bixbyite indium oxide (No. 206), iron atom occupying an indium lattice site, charge 0, spin 5/2, on the In site with 6 O at a mean 2.19 Å, about C2 symmetry, nucleus: In with 6 O at 2.13 to 2.24 Å, 3.83 Å from the atom with the most spin, mean of 2 alike by r²SCAN on HSE06 geometries (remark: the sign means little, as η is near 1) -> quadrupole coupling eQVzz/h of ¹¹⁵In -98.5 MHz
IGZO (No. 10), technetium atom occupying a gallium lattice site, Ga and Zn ordered in rows, charge +2, spin 1, about Cs symmetry, nucleus: In with 6 O at 2.15 to 2.31 Å, 3.67 Å from the atom with the most spin by DD-PBE0 on HSE06 geometries -> quadrupole coupling eQVzz/h of ¹¹⁵In 220 MHz, net spin on the atom (in its Voronoi cell) 0.004 electrons